Calculations on a neutral missing Ru atom in NiRu2B2 [P4/mbm] (40-atom cell, from the pure elements) with LDA (remark: doubtful: it includes the strain energy of another functional's geometry) yield an E_f of 1.86 eV.
Calculations on a (110) thin film of CuAg2Mg (about 11 Å thick, with Au for the outermost Ag) with BEEF-vdW yield a computed band-gap energy of 0.00 eV.
With HISS, we obtain for a (11-20)-oriented AuK2Cs3As2 surface [R-3m] (6.0 Å film) (remark: doubtful: the result may have an error that comes from the set-up or the analysis) a computed minimum direct band gap of 0.363 eV.
With HSE12s, we obtain for the (110) surface of Sr6GeN2 [C2/m] (9.5 Å film) (remark: doubtful: it includes the strain energy of another functional's geometry) a surface energy σ of 0.40 J/m².
Calculations on Mg2Zn3STe4 [R3m] with MS0 yield a directional harmonic mean hole mass ⟨1/mh*⟩⁻¹ of 0.295 m_0.
Calculations on a neutral missing Nb atom in a sheet of Nb3Br8 (33-atom cell) with HSE06 (remark: doubtful: the average over energy may be far from the value at the Fermi level itself, and can even change the other way) yield a density of electronic states g(E) within roughly 0.4 eV on either side of the Fermi level of 0.176 states/eV per atom.
With HSE06, we obtain for a neutral missing Mg atom (next to 3 Ge, 1 Ir, 4 Mg and 3 Pd) in PdIrMg4Ge2 [P-6m2] (32-atom cell, from the pure elements) (remark: doubtful: it includes the strain energy of another functional's geometry) an E_f of 0.77 eV.
Calculations on a neutral Cu-on-Pd antisite defect in Al2Cu2Pd2TiZr [P-4m2] (32-atom cell, from the pure elements) with HSE06 (remark: doubtful: it includes the strain energy of another functional's geometry) yield an E_f of 1.20 eV.
Calculations on substitutional Pb on the In site (site 4 of 6) in AlIn6Sb7 [Cm] (1 in 18) with HSE06 (remark: doubtful: it includes the strain energy of another functional's geometry) yield a substitutional energy of 1.21 eV.
Calculations on a (10-10) film of Sr2LaAg6 (about 14 Å thick ({11-20} on the underlying hexagonal axes), with Cu for the outermost Ag) with PBEsol (remark: doubtful) yield a density of electronic states g(E) within roughly 0.2 eV on either side of the Fermi level of 0.486 states/eV per atom.
With HSE06, we obtain for Pd7SeTe8 [C2/m] (middle pair) (remark: doubtful: it includes the strain energy of another functional's geometry) a pairwise interaction energy ΔE_int (positive = repulsive) of -0.449 eV.
With r2SCAN, we obtain for substitutional Cl on the Te site in Li8N2Te [I4_1md] (1 in 4) a net spin magnetization integrated over the cell of 1 μB and a highest spin moment of any atom of 0.051 μB.
Calculations on ZnCd2MgS4 [R3m] with WC yield an effective mass of electrons of 0.16 m_0.
With MACE-MPA-0 (machine-learned potential), we obtain for Bi2SbTe4 [Imma] a S-wave velocity of the polycrystalline material of 1.565 km s⁻¹ and a Debye temperature derived from elastic moduli of 157.3 K.
Calculations on Ga2Au2Sb [P6_3/mmc] with HSE06 yield a density of electronic states g(E) within roughly 0.2 eV on either side of the Fermi level of 0.293 states/eV per atom.
Calculations on Ag substituting for Ru in Ta6VRu [I4/mmm] (1 in 4) with r2SCAN yield a lattice constant a of 4.554 Å, a unit-cell parameter c of 13.06 Å, an average nearest-neighbor distance at the 8-coordinate dopant site of 2.822 Å and a per-atom volume change ΔV/V0 of 0.798 %.